First-principles data

1. wurtzite ZnO, N(O)-V(O) pair, charge +2, spin 1/2, about Cs symmetry, nucleus: Zn with 1 N at 1.94 Å and 3 O at 1.98 Å, 1.94 Å from the atom with the most spin: hybrid DFT (HSE06) eQV_zz/h (⁶⁷Zn) -13.1 MHz, electric field gradient asymmetry parameter 0.47, atomic spin population (Voronoi partitioning) 0.011 electrons, s-orbital spin population in the atom's PAW sphere -0.006 electrons, p-projected spin magnetization within the atom's PAW sphere -0.006 electrons, d-orbital spin population in the atom's PAW sphere 0.020 electrons